Simulation summary

| compound | symmetry | case | method | remark | result |
|---|---|---|---|---|---|
| HfWO4 | P-1 | Nb substituting for W, 16.7% Nb | PBE | - | electronic density of states near the Fermi level (within about 0.4 eV) 0.474 states/eV per atom |
| monoclinic Hf1 Se2 Sn1 Te2 | Pm, #6 | neutral Sn on the Te site (next to 2 Hf and 1 Sn), supercell size: 24 atoms | r2SCAN+D3(BJ) | doubtful: the average over energy may be far from the value at the Fermi level itself, and can even change the other way | electronic density of states near the Fermi level (within about 0.4 eV) 0.187 states/eV per atom |
| cubic InGa intermetallic | Pm-3m, #221 | neutral vacancy on the In sublattice, supercell size: 32 atoms | PBEsol | doubtful | electronic density of states near the Fermi level (within about 0.4 eV) 0.436 states/eV per atom |
| rhombohedral HfZr2Ti2N5 (hafnium zirconium titanium nitride) | R3m, #160 | substitutional S on the N site (next to 3 Hf and 3 Ti), 20% S doping | PBEsol | - | electronic density of states near the Fermi level (within about 0.4 eV) 0.443 states/eV per atom |
| hexagonal AlCo intermetallic | P-6m2, #187 | substitutional Ru on the Co site, 1-in-18 replacement | PBEsol | - | electronic density of states near the Fermi level (within about 0.4 eV) 0.739 states/eV per atom; electron spin polarization in an energy window around EF -13.85 %; largest on-site spin moment 0.745 μB |
| rhombohedral PdPt3As8 (palladium platinum arsenide) | R-3, #148 | - | PBEsol | - | electronic density of states near the Fermi level (within about 0.4 eV) 0.107 states/eV per atom; ΔH_mix relative to PtAs2 (Pa-3) and PdAs2 (Pa-3) 0.672 meV per atom |
| orthorhombic CoNiSi (cobalt nickel silicide) | Pmn21, #31 | - | PBE | - | electronic density of states near the Fermi level (within about 0.4 eV) 0.755 states/eV per atom |
| hcp aluminum | - | - | PBE | doubtful | electronic density of states near the Fermi level (within about 0.4 eV) 0.448 states/eV per atom |